Computed values

At the HSE06-D3(BJ)//r2SCAN+rVV10 level, the etch step (*O)3Si(SH) + HF(g) → (*O)3SiF + H2S(g) (HF replacing SH) on α-cristobalite SiO2(101) with 4.9 single silanols per nm² (1.63 nm² cell) (remark: r2SCAN+rVV10 missed its lab check on barriers) shows a reaction barrier measured from the adsorbed initial state of 1.57 eV, a transition-state energy relative to the separated reactants of 1.07 eV and a reverse barrier from the adsorbed products of 1.96 eV. According to CCSD(T)//ωB97X-D3(BJ), gaseous Al(tBu)2 (name: bis(tert-butyl)aluminium) (remark: not checked against measurements) has an ionisation energy (vertical) of 6.51 eV, a VEA of 0.86 eV, an AEA of 1.21 eV and a vertical detachment energy of the anion of 1.45 eV. According to rev-vdW-DF2, the reaction cyclo[CH2CHCHCHCHCH]* → C6H6* + H* on Rh(211) has a C-H bond length in the transition state (breaking bond) of 1.44 angstrom, a magnitude of the imaginary vibrational wavenumber at the saddle point, slab kept rigid of 683 cm-1, a net atomic Bader charges summed over the adsorbate in the transition state of -0.08 e and a ZPE correction to E$_a$,fwd of -0.12 eV. According to r²SCAN, w-GaN:Gd with Gd at 33.3% of cation sites ((0001)-oriented film at +2% biaxial strain, single Ga$_{32}$Gd$_{16}$N$_{48}$ special quasirandom structure) (remark: not checked against measurements) has a squared thickness-mode coupling factor k_t² of 10.1 %. At the r2SCAN+rVV10 level, a C atom (in C2H6Ga; bonded to 3 H and Ga; one of 2 alike) of the adsorbed product of the step O-H* + GaMe3 → O-GaMe2* + CH4 on OH-terminated β-Ga$_2$O$_3$(010) with 5.8 terminal and 5.8 bridging hydroxyls per nm² (0.73 nm⁻² coverage) (remark: the product may have lower forms) shows a smallest bonded C–H distance of 1.09 angstrom, a distance from C to its farthest bonded H neighbor of 1.10 angstrom, an internuclear distance of the carbon-gallium bond of 1.96 angstrom and a height h above the top non-H atom of the adsorbate-free slab of 0.6 angstrom. At the RPBE//rev-vdW-DF2 level, c-[C(C(CH$_2$)(CH$_3$))CHCHC(CH$_3$)(O)CHCH]* + O* → c-[C(C(CH)(CH$_3$))CHCHC(CH$_3$)(O)CHCH]* + OH* on Ru(10-11) (remark: not checked against measurements) shows a ΔE$_{rxn}$ (species adsorbed separately) of 0.62 eV. According to binary-encounter-Bethe (BEB) theory on Hartree-Fock orbitals with an ωB97M-V threshold, gaseous SiH2(NH2)2 (name: diaminosilane) (remark: not checked against measurements) has a σ$_{ion}$ (total, electron impact, 10 eV) of 0.0453 Å², a σ$_{ion}$ (total, electron impact, 12 eV) of 0.409 Å², a σ$_{ion}$ (total, electron impact, 15 eV) of 1.29 Å², a σ$_{ion}$ (total, electron impact, 20 eV) of 3.16 Å², a σ$_{ion}$ (total, electron impact, 30 eV) of 6.04 Å² and a σ$_{ion}$ (total, electron impact, 50 eV) of 8.38 Å². At the r²SCAN level, (Ca, Zr)-codoped w-GaN with Ca on 25% and Zr on 25% of cation sites (stress-free, Ga$_{24}$Ca$_{12}$Zr$_{12}$N$_{48}$ SQS supercell, one configuration) (remark: not checked against measurements) shows a unit-cell edge length a of 3.471 angstrom and a unit-cell dimension along the c axis of 5.304 angstrom. According to r2SCAN+rVV10, Y-doped, O-deficient tetragonal Hf$_{0.5}$Zr$_{0.5}$O$_2$ (P42/nmc) with Y on 6.25% of cation sites and compensating vacancies on 1.56% of O sites (epitaxially strained to the (001) plane of the polar phase at -2% biaxial strain, in its own lowest-energy orientation, single Hf$_{15}$Zr$_{15}$Y$_2$O$_{63}$ SQS) has a unit-cell volume per cation site of 32.76 Å3 and a σ$_∥$ (mean in-plane stress, tensile positive) of -6.9 GPa. According to r2SCAN + transition-state theory with a kT/h prefactor, a trivalent silicon defect bonded to three carbon atoms near the interface of SiO$_2$ on the polar faces of 4H-SiC (0.8 Å into the 4H-SiC from interface 1, the Si face, (0001), of 4H-SiC against SiO2, total charge 0, reaction: Si-H + H2O → Si-OH + H2) (remark: one path at one site in one model; not checked against measurements) has a log10(k$_{forward}$ [s⁻¹]), ZPE included, at 125 °C of -9.2, a log10(k$_{forward}$ [s⁻¹]), ZPE included, at 400 °C of 0.1, a log10 k_−1 (k_−1 in s⁻¹, reverse step, ZPE-corrected) at 125 °C of -13.0 and a log10 k_−1 (k_−1 in s⁻¹, reverse step, ZPE-corrected) at 400 °C of -2.2. At the r2SCAN+rVV10 level, a full inhibitor layer of hexanethiol (bound by HexSH + OH* → C6H13S* + H2O) on amorphous Al$_2$O$_3$ with 7.2 OH per 100 Å² of surface (supercell area 1.11 nm², surface density 4.5 molecules per nm²) (remark: this method missed its lab check on layers' densities and losses; one patch of a glass that a learned potential made; the slab has a lower form) shows a mean per-molecule reaction energy (ΔE) of -0.03 eV and a reaction energy of putting back the most weakly held molecule of -0.07 eV. According to RPBE on r2SCAN+rVV10 geometries, one Hf atom on free-standing monolayer 1H-MoS2 with two neighbouring S vacancies in the upper face (remark: not checked against measurements; leaving the opening costs more) has an energy barrier for passing through the monolayer from its lowest-energy site of 4.12 eV. At the HISS level, oxygen vacancy near the Al$_2$O$_3$/Al$_{0.25}$Ga$_{0.75}$N(0001) interface (Al$_2$O$_3$/Al$_{0.25}$Ga$_{0.75}$N interface #2 (N-polar, (000-1)), 1.7 Å on the amorphous Al$_2$O$_3$ side, bonded to 3 Al, E$_F$ at the valence-band top of Al$_{0.25}$Ga$_{0.75}$N, O$_2$ molecules as reference) (remark: one site in one model; a lower structure may be missing; not checked against measurements) shows a defect formation energy in charge state +2 of 0.67 eV. At the r2SCAN+rVV10 level, the reaction Hf(Me2amd)3* + F* → Hf vacancy + HfF(Me2amd)3(g) (Me2amd = N,N'-dimethylacetamidinate) at a top Hf atom (originally bonded to 6 F) on HfF$_4$ (100) (A = 1.52 nm² per surface cell) (remark: not checked against measurements; a state may be metastable) shows an E$_{des}$(etch product) of 4.15 eV. According to transition-state theory on rev-vdW-DF2//r2SCAN+rVV10, the reaction [C5H7O2]* + Hf(NEtMe)4 → NEtMe* + [C5H7O2]Hf(NEtMe)3* (Hf(NEtMe)4 = tetrakis(ethylmethylamido)hafnium) at a full inhibitor layer of acetylacetone (enol) (bound by Hacac → C5H7O2* + ½ H2; 2.7 per nm²), less one molecule per cell, on bare Cu(111) (1.48 nm² cell, gas at 10 Pa) (remark: not checked against measurements; a product has no bond to the surface, and might desorb; from a constrained structure, not a true saddle; the product can fall back, so it assumes a further step that takes 1 s; with estimated vibrations) has a log10(r$_{net}$ / s⁻¹) per site at 150 °C, competing reactions neglected of 4.1, a log10(r$_{net}$ / s⁻¹) per site at 250 °C, competing reactions neglected of 1.2 and a log10(r$_{net}$ / s⁻¹) per site at 350 °C, competing reactions neglected of -1.7. At the r²SCAN level, interstitial O in amorphous In-Ga oxide (In:Ga = 1:2) (at a site where it rests at charge 0 as a peroxide ion, with O bonded to Ga at 2.01 Å, Ga at 2.10 Å, In at 2.45 Å, and O bonded to Ga at 1.94 Å, In at 2.33 Å) (remark: a learned potential made the glass; not checked against measurements, and a related check on crystals missed; one site in one model) shows a (0/2-) level relative to the valence band maximum of 0.88 eV.